Computed values

Task: estimate the BLYP result for Ti3Fe4Ga (P4/mmm) (remark: doubtful: it includes the strain energy of another functional's geometry).
Answer: ΔEf -0.30 eV per atom

Task: estimate the WC result for HfGe2 (I4/mmm) (remark: doubtful: it includes the strain energy of another functional's geometry).
Answer: ΔEf -0.33 eV per atom

Q: What does SCAN+rVV10 give for Ga2Zn2Ca2Ba (R-3m, no. 166) (remark: doubtful: it includes the strain energy of another functional's geometry)?
A: The ΔEf is -0.41 eV per atom.

Task: estimate the OFR2 result for Os3WP6Sb2 (Cm, no. 8) (remark: doubtful: it includes the strain energy of another functional's geometry).
Answer: ΔEf 0.00 eV per atom

Task: estimate the DFT-HSE06 result for PtRh5TaTi (Pmm2, no. 25).
Answer: ΔEf -0.86 eV per atom

Q: What does HSE06+D3(BJ) give for V3S5Se (P3m1) (remark: doubtful: it includes the strain energy of another functional's geometry)?
A: The ΔEf is -1.06 eV per atom.

Q: What does DFT-r2SCAN give for In5N3Sb2 (R3m, no. 160)?
A: The ΔEf is 0.07 eV per atom.

Q: What does DFT-r2SCAN give for Zr3HfY4O14 (R-3m, no. 166)?
A: The ΔEf is -3.87 eV per atom.

Task: estimate the DFT-PBEsol result for TlZr5 (Amm2, no. 38).
Answer: ΔEf -0.04 eV per atom

Task: estimate the DFT-PBEsol result for Pb5Se6 (C2/m, no. 12).
Answer: ΔEf -0.39 eV per atom

Task: estimate the optPBE-vdW result for Na2TlPO4 (I-42m).
Answer: ΔEf -2.11 eV per atom

Task: estimate the DFT-HSE06 result for Hf4FeIr3 (I4/mmm) (remark: doubtful).
Answer: ΔEf -0.84 eV per atom

Task: estimate the MACE-MPA-0 (machine-learned potential) result for ZnCo2RuSc4 (R-3m, no. 166).
Answer: ΔEf -0.41 eV per atom

Q: What does LDA+SOC give for TaPd (P4/nmm)?
A: The ΔEf is -0.38 eV per atom.

Task: estimate the LAK result for CaTiF6 (Fm-3m) (remark: doubtful: it includes the strain energy of another functional's geometry).
Answer: ΔEf -3.99 eV per atom

Task: estimate the PET-OMAD-S (machine-learned potential) result for PtSbSe (P3m1, no. 156).
Answer: ΔEf -0.38 eV per atom

Task: estimate the SevenNet-l3i5 (machine-learned potential) result for Y3O (P6322, no. 182).
Answer: ΔEf -1.49 eV per atom

Task: estimate the BEEF-vdW result for TaHf2Ge2 (P4/mbm, no. 127).
Answer: ΔEf -0.60 eV per atom

Q: What does DFT-PBEsol give for SnCu2SeS2 (Cc, no. 9)?
A: The ΔEf is -0.33 eV per atom.

Task: estimate the BEEF-vdW result for BaZn2As2 (P-3m1).
Answer: ΔEf -0.66 eV per atom

Task: estimate the DFT (LDA) result for AgTl5O2Te (P4/mmm, no. 123) (remark: doubtful: it includes the strain energy of another functional's geometry).
Answer: ΔEf -0.23 eV per atom

Q: What does OFR2 give for MgWN2 (P63/mmc)?
A: The ΔEf is -1.11 eV per atom.

Task: estimate the DFT-r2SCAN result for Sc5RhCu4 (P4/mmm).
Answer: ΔEf -0.44 eV per atom

Task: estimate the PET-OMAD-S (machine-learned potential) result for CdSnPb2Te4 (R3m, no. 160) (R3m order with 30% unlike pairs).
Answer: ΔEf -0.33 eV per atom